At the r²SCAN level, tetragonal Ti4Pt4In2BiSb (I-4, tetragonal) (uniaxial ε_[110] = +4.5%, ε_⊥ = 0) (remark: doubtful) shows a static dielectric constant ε_0 of 28.3.
At the r²SCAN+D3(BJ) level, rhombohedral SrMg2P2O8 (R-3, rhombohedral) shows a static dielectric constant ε_0 of 9.7.
According to r²SCAN+D3(BJ), trigonal AcScWO6 (P312, trigonal) has a static dielectric constant ε_0 of 22.6.
At the r²SCAN+D3(BJ) level, Rb2LiAgThO4 (Cm) shows a static dielectric constant ε_0 of 11.3.